Calculated properties

Task: estimate the r2SCAN+rVV10 on r2SCAN geometries result for an extra Ni atom in amorphous Ta2O5 (Fermi level at mid-gap) (remark: not checked against measurements; a learned potential made the glass).
Answer: equilibrium charge state 2 e

Q: What does r2SCAN give for an interstitial Y atom in phosphosilicate glass with P/Si ratio 1/8 (E_F = E_g/2 above the VBM) (remark: not checked against measurements; the glass is a bond-switching model)?
A: The equilibrium charge state is 1 e.